First-principles data

Cs2AgBiBr6 in Fm-3m, +1.5% biaxial strain in the (001) plane, other dimensions held by PET-OMat-S (machine-learned potential) -> energy relative to the unstrained cell 2.148 meV/atom, mean in-plane stress, positive in tension 0.576 GPa
CsTl₂I₃ in P3̄m1 by DFT (LDA) -> elastic Debye temperature 109.9 K
Na₂Ca₂SbBi in P4mm by DFT-r2SCAN -> density 3.543 g/cm³, mean distance to the nearest neighbour 3.119 Å, lattice constant a 5.215 Å, lattice constant c 7.874 Å, mean distance from the Na site to its first shell of neighbours 3.110 Å
MgBeGeSiAs₄ in I4̄, on the lattice of MnBeGeSiAs4 by DFT-r2SCAN (remark: without LO-TO splitting) -> highest zone-center phonon 487 cm⁻¹
Au₂ZnGeS₄ in I4̄ by DFT-r2SCAN -> density 6.494 g/cm³, mean distance to the nearest neighbour 2.325 Å, lattice constant a 5.637 Å, lattice constant c 10.63 Å, mean distance from Au to its 4 nearest neighbours 2.506 Å
La₃Al in Pm3̄m by DFT-PBEsol -> formation energy -0.20 eV per atom
Fr₅CuO₂Te in P4/mmm, -3% biaxial strain in the (110) plane, other dimensions held by HISS -> computed smallest direct gap 2.032 eV
chalcopyrite zinc tin arsenide in I4̄2d, +1% biaxial strain in the (001) plane, other dimensions held by evGW@r2SCAN -> computed smallest direct gap 0.525 eV; vs observed: unstrained ZnSnAs2 (chalcopyrite, I-42d): band gap = 0.73 eV (at Γ)
iron monosilicide (FeSi) in Pm3̄m, +2% biaxial strain in the (111) plane by LAK -> volume 10.6 Å³ per atom
ordered Zn₀.₂₅Cd₀.₇₅Te in R3m by DFT (LDA) -> computed band gap 0.41 eV
PbCd₄Se₅ in Imm2, +5.4% shear strain between [100] and [010] by DFT-PBEsol -> energy relative to the unstrained cell 1.749 meV/atom, shear stress 0.347 GPa
CaGa2S2Te2 in C2 by DFT-HSE06 -> lowest optical phonon at the zone centre (negative if imaginary) 50.87 cm⁻¹
LaAgMgIn4 in P4/mmm by DFT-HSE06 -> elastic constant C33 114.0 GPa, elastic constant C44 32.02 GPa, highest zone-centre vibration of the computed cell 194.7 cm⁻¹, energy of mixing from LaAgIn5 and LaAgMg5 in the P4/mmm structure -42.28 meV/atom, Poisson's ratio (Hill average) 0.259, longitudinal speed of sound in a polycrystal 3.716 km/s
CsCl-type YAl by r2SCAN-L -> density of states within about 0.4 eV of the Fermi level 0.418 states/eV per atom
Pt₅IrSi₃ in Amm2 by DFT-HSE06 -> density of states within about 0.2 eV of the Fermi level 0.321 states/eV per atom
AgAuSn₂ in P4/mmm by DFT-r2SCAN -> volume 21.7 Å³ per atom